PbC₂O₄ (P1̄, no. 2) / rev-vdW-DF2 / lattice parameter along the a axis: 5.536 Å / length of lattice vector b: 5.670 Å / c-axis lattice parameter: 6.841 Å / mass per unit volume: 5.319 g cm⁻³ / mean nearest-neighbor separation: 1.440 Å / mean interlayer d-spacing: 4.174 Å
diamond-cubic Ge (Fd-3m), (001) surface, 18.7 Å film, hydrogen-capped / HSE06 / theoretical minimum vertical band gap: 1.166 eV
GaInSe₂ (Pm, no. 6), two-dimensional structure, 2-layer slab / LDA / E_vac − E_VBM: 5.78 eV
zinc-blende SiGe (F4̄3m, no. 216) / revPBE / theoretical widest band gap in the vicinity of the Fermi level: 0.625 eV / theoretical energy gap between occupied and unoccupied states: 0.625 eV; vs measured: Si0.5Ge0.5 (alloy, amorphous): optical gap = 1.45 eV (film, hydrogenated a-Si,Ge:H, about 50 at.% Ge, glow discharge, Tauc plot)
NiClI (R3m, no. 160) / LDA / softest optical mode frequency at q = 0 (negative if unstable): 114.6 cm^-1
Ga₂PSb (110) (Pmn2₁, no. 31), 10.7 Å slab / LDA / E_vac − E_CBM: 4.10 eV
Ag₄Sc₃Mg (Im3̄m, no. 229) / PET-MAD-S 1.6 (machine-learned potential) / aggregate shear-wave velocity V_S: 2.182 km s⁻¹ / Debye temperature derived from elastic moduli: 269.3 K
MoNbS₂Se₂ (P3m1, no. 156), As replacing S (next to 3 Mo), (0001)-oriented, in-plane biaxial strain of -0.8%, 1 of 8 sites doped / PBE+D3(BJ) (remark: doubtful) / mean density of states in a window of roughly ±0.4 eV centred on E_F: 0.511 states/eV per atom
CoTa2O6 (C2/m) / PBEsol / mean bond length at the Ta site for 6-fold coordination: 2.015 Å
CuAu-I AlInAs₂, neutral antisite Al on the In sublattice, vs. pure elements, 32 atoms/cell / PBEsol / ΔE_f: -0.47 eV
TiHfSi₄ (Pm, no. 6) / PBEsol / lattice parameter along the a axis: 3.583 Å / length of lattice vector b: 3.594 Å / c-axis lattice parameter: 7.181 Å / mass per unit volume: 6.279 g cm⁻³ / mean nearest-neighbor separation: 2.519 Å / mean bond length at the Hf site for 10-fold coordination: 2.756 Å
In₂TeSe (Cm, no. 8), two-dimensional structure, 1-layer slab / PBE+D3(BJ) / hole eff. mass (directional harmonic avg.): 0.331 m0
Cu₃Pd₂ (R3̄m, no. 166) / EAM (force field) (remark: without LO-TO splitting) / top zone-centre optical mode: 248 cm^-1
AlGaP₂ (P4̄m2, no. 115), Zn replacing Ga, sublattice concentration 1/8 / r2SCAN / lattice parameter along the a axis: 3.861 Å / c-axis lattice parameter: 5.456 Å / mean distance between the dopant and its 4 nearest neighbours: 2.362 Å / atomic volume change ΔΩ/Ω_0: -0.152 %
fluorite-type NiSi₂ (111), 9.3 Å slab / PBE / workfunction: 4.45 eV; vs measured: NiSi2 (Fm-3m): work function = 5.03 eV
Ge₃Si₃N₈ (Pm, no. 6), neutral missing N atom (site 5 of 8), 28-atom supercell / PBEsol / mean outward displacement of first-shell atoms from the defect site: -0.033 Å / maximum host-atom displacement: 0.066 Å
GaAs (110), 4.1 Å slab / revPBE+D3 / theoretical energy gap: 1.69 eV; vs measured: bulk GaAs (sphalerite, F-43m): band gap = 1.43 eV (at Γ)
InAlSc₂Y₂N₆ (P2/m, no. 10) / LDA (remark: doubtful: it includes the strain energy of another functional's geometry) / YScInN₃–YScAlN₃ mixing energy (P2/m endmembers as reference): 53.13 meV/atom
MoWN₂ (Pmm2, no. 25), neutral missing Mo atom (site 1 of 2), 32-atom supercell / r2SCAN / mean density of states in a window of roughly ±0.4 eV centred on E_F: 0.441 states/eV per atom
Bi2Pd (I4/mmm), (100) surface, 5.0 Å film / r2SCAN (remark: doubtful: it includes the strain energy of another functional's geometry) / surface formation energy: 0.60 J/m²
SiGe₃N₄O₂ (P1, no. 1) / mBJ / theoretical energy gap: 4.77 eV
Ga₂CdPdSr (110) (P4/nmm, no. 129), 4.4 Å slab / PBEsol / workfunction: 3.14 eV
HfZrO4 (P-4m2), neutral Zr vacancy, 48-atom cell / PBEsol / theoretical widest band gap in the vicinity of the Fermi level: 3.518 eV / theoretical energy gap between occupied and unoccupied states: 0.102 eV
In₃TeSeS (Cm, no. 8), two-dimensional structure, 1-layer slab / PBE+D3(BJ) / E_vac − E_CBM: 4.25 eV